Simulation summary

(001) cementite-type Cr3C surface, film 11.2 angstroms in thickness
functional: MGGAC
density of states within about 0.2 eV of the Fermi level: 0.712 states/eV per atom

trigonal Cd2Hg3ZnS6 (P3m1, #156), neutral missing sulfur atom (VS) (site 5 of 6), relative to the pure elements, supercell of 48 atoms
functional: vdW-DF-cx
remark: doubtful: it includes the strain energy of another functional's geometry
formation energy: 2.89 eV

Cu2CdSnS2Se2 (Fmm2), As substituting for Se, 1 in 8
functional: HSE06
theoretical widest gap near the Fermi level: 0.529 eV
theoretical gap between filled and empty levels: 0.000 eV

CaMg2P2O8 (P-3), (10-11) surface, 11.5 Å film
functional: r2SCAN
theoretical smallest direct gap: 5.082 eV

trigonal Ti3InS6 (P-3m1, #164), neutral missing sulfur atom (VS) (site 2 of 3), cell size N_atoms = 30
functional: MS-PBEl
density of states within about 0.4 eV of the Fermi level: 0.510 states/eV per atom

rhombohedral Rh4Bi3PS4 (R3, #146)
functional: WC
remark: doubtful: it includes the strain energy of another functional's geometry
formation energy: -0.49 eV/atom

cubic Rh2NiAl (Fm-3m, #225)
functional: PET-OMat-S (machine-learned potential)
lowest optical phonon at the zone centre (negative if imaginary): 165.8 cm⁻¹

orthorhombic In4P2AsSb (Pmm2, #25), bismuth at the phosphorus position (BiP) (site 3 of 3), sublattice concentration 1/8
functional: PBEsol
substitution energy: 0.59 eV

monoclinic MgSnAt4 (C2/m, #12)
functional: PET-MAD-S 1.6+D3(BJ) (machine-learned potential)
shear modulus (Hill average): 7.49 GPa
Young's modulus (Hill average): 18.69 GPa
Poisson's ratio (Hill average): 0.248

hexagonal aluminum monoselenide (AlSe) (P63mc, #186), nanosheet, 2L
functional: r2SCAN
ionization potential: 5.79 eV

tetragonal Cs2TlVSe4 (I-42m, #121)
functional: vdW-DF2
theoretical smallest direct gap: 1.619 eV

(010) orthorhombic Pb3SeTe2 surface (Pmmn, #59), film 6.4 angstroms in thickness
functional: HSE06
ionization potential: 4.74 eV

body-centered cubic molybdenum, palladium substitutional (PdMo), sublattice concentration 1/32
functional: PET-MAD-S 1.6 (machine-learned potential)
substitution energy: 0.59 eV

monoclinic Pb4Bi2IBr (P2/m, #10)
functional: HSE06
theoretical band gap: 0.00 eV

(101) tetragonal Ag2Cu3 surface (P4/nmm, #129), film 11.3 angstroms in thickness
functional: r2SCAN
mean distance to the nearest neighbour: 2.558 Å
distance between the film's outermost nuclei: 10.56 Å
shortest distance between two atoms: 2.386 Å

monoclinic Be2Hg8Se6TeS3 (C2, #5)
functional: r2SCAN
mean distance from Te to its 4 nearest neighbours: 2.659 Å
mean distance from S to its 4 nearest neighbours: 2.518 Å